Simulation summary

TiCo3, slab cut parallel to the (0001) plane, thickness of about 8 Å, with substitution of the outermost Ti by Pt by BEEF-vdW (remark: doubtful) -> magnetic moment per atom 0.96 μB/atom
HfTaSe in P4/nmm, Se_i (q = 0), 24-atom simulation cell, with respect to the elemental phases by rVV10 -> E_form 2.87 eV
BaAg2SnS3Se in P1, Hg substituting for Ag (site 2 of 2), 1 in 8 by PBEsol -> energy of substitution 0.65 eV
MgYAu2 in P4/mmm, (110) surface, 4.8 Å film by WC (remark: doubtful: it includes the strain energy of another functional's geometry) -> surface energy σ 0.94 J/m²
PbZrO3 (lead zirconate) in Pbam, P_O (site 5 of 5), 1 of 24 replaced by r2SCAN+rVV10 -> net magnetic moment of the simulation cell (spin only) 1 Bohr magnetons, highest spin magnetic moment among all atomic sites 0.444 Bohr magnetons
W2Mo3Se10, 2D sheet by r2SCAN -> electron affinity χ 3.93 eV
InGa5P3Sb3 in P1, Sb_Ga (q = 0) (site 5 of 5), 24-atom simulation cell, with respect to the elemental phases by MACE-MPA-0 (machine-learned potential) -> E_form 1.26 eV
LaCu2BiO2Se2 in P4mm, Sb_Bi, 1 of 4 replaced by M11 -> theoretical widest gap in the density of states around E_F 5.591 eV, theoretical gap between the highest occupied and lowest unoccupied levels 5.591 eV
Li2MgI4 in Cmmm, V_I (q = 0) (5-fold site), supercell of 42 atoms by r2SCAN -> theoretical widest gap in the density of states around E_F 2.669 eV, theoretical gap between the highest occupied and lowest unoccupied levels 1.063 eV
Ta2Cr2O11 in R-3m by N12-SX -> theoretical minimum direct band gap 3.225 eV
Sc4FeZn3(110) slab in P4/mmm, d_slab = 11.3 Å by PBEsol -> work function φ 3.84 eV
YBiO4 in C2/c by MACE-MPA-0+D3(BJ) (machine-learned potential) -> minimum optical phonon frequency ω_min at the Γ point (imaginary modes negative) 92.60 1/cm
In7Sn5 in Pmm2 by HSE06 -> DOS within ~0.4 eV of E_F 0.408 states/eV per atom
Ga5AlPNAs4 in Cm by mBEEF (remark: doubtful: it includes the strain energy of another functional's geometry) -> mixing enthalpy with respect to Cm Ga5AlN2As4 and Cm Ga5AlP2As4 23.17 meV per atom
YGa3Al2(10-10) slab in P-3m1, d_slab = 3.9 Å by r2SCAN -> average distance from each atom to its closest neighbor 2.703 Å, vertical distance between the film's topmost and bottommost nuclei 2.655 Å, shortest interatomic contact 2.552 Å
La2GeI2 in R-3m, 2D sheet, 2 layers thick by HISS -> theoretical band-gap energy 0.86 eV